{"formula": "ordered PtS0.5Te0.5", "case": "two-dimensional (2D) nanosheet", "xc": "PBE+D3(BJ)", "lattice constant a [Å]": 3.742, "mean distance to the nearest neighbour [Å]": 2.464, "height between the outermost atoms [Å]": 3.960}
{"formula": "RuPtNi2Si4", "sg": "Pm", "case": "1/1 SL", "xc": "DFT (PBE)", "remark": "doubtful: the average over energy may be far from the value at the Fermi level itself, and can even change the other way", "density of states within about 0.4 eV of the Fermi level [states/eV per atom]": 0.330}
{"formula": "InS", "case": "two-dimensional (2D) nanosheet, two stacked monolayers, same orientation, sulfur over hollow sites", "xc": "hybrid DFT (HSE06)", "calculated smallest direct gap [eV]": 2.259}
{"formula": "BP", "case": "sheet, two layers, turned 180°, B over a hollow", "xc": "hybrid DFT (HSE06)", "ionization energy [eV]": 5.02}
{"formula": "Cd3HgSeSTe2", "sg": "P3m1", "case": "2 + 2 superlattice", "xc": "Stillinger-Weber (force field)", "volume [Å³/atom]": 29.9}
{"formula": "L10 AgPd", "sg": "P4/mmm", "case": "1 + 1 superlattice", "xc": "DFT (r2SCAN)", "resistivity times mean free path, ρλ (along c) [10⁻¹⁶ Ω m²]": 12.96}
{"formula": "LiB", "sg": "P6_3/mmc", "xc": "DFT (PBEsol)", "energy of formation [eV/atom]": -0.13}
{"formula": "NiNbMo2", "sg": "Fm-3m", "xc": "PET-OMat-S (machine-learned potential)", "volume [Å³/atom]": 15.2}
{"formula": "Zr4C2SeS", "sg": "P-6m2", "case": "1/1 SL", "xc": "MACE-MPA-0 (machine-learned potential)", "energy of formation [eV/atom]": -1.29}
{"formula": "EuCd2Sb2", "sg": "P-3m1", "xc": "DFT (PBE)", "energy of formation [eV/atom]": -0.50}
{"formula": "HfTiCN", "sg": "C2/m", "case": "1/1 SL", "xc": "DFT (PBE)", "mean distance from N to its 6 nearest neighbours [Å]": 2.245, "mean distance from C to its 6 nearest neighbours [Å]": 2.218}
{"formula": "LiScSe2", "sg": "P-6m2", "xc": "PET-MAD-S 1.6 (machine-learned potential)", "volume [Å³/atom]": 24.2}